Calculated properties

According to DFT-HSE06, a carbon dopant on an oxygen site in ZnO (charge -1, spin 1/2, about C1 symmetry, nucleus: Zn with 1 C at 1.96 Å and 3 O at 1.98 to 2.03 Å, 1.96 Å from the atom with the most spin) (remark: the isotropic part lacks core polarization) has a ⁶⁷Zn principal hyperfine coupling constant (smallest in magnitude) of 65.2 MHz, an intermediate-magnitude principal value of the ⁶⁷Zn hyperfine tensor of 65.9 MHz and a largest-magnitude principal value of the ⁶⁷Zn hyperfine tensor of 88.2 MHz.